With r²SCAN, we obtain for TaV₂Sn in P4/mmm an imaginary dielectric function ε2 (interband only) at 3 eV of 17 and an imaginary dielectric function ε2 (interband only) at 5 eV of 9.4. Calculations on Mn₂CuSb₃ in P4̄m2 with r²SCAN yield a formation energy per atom of 0.01 eV per atom.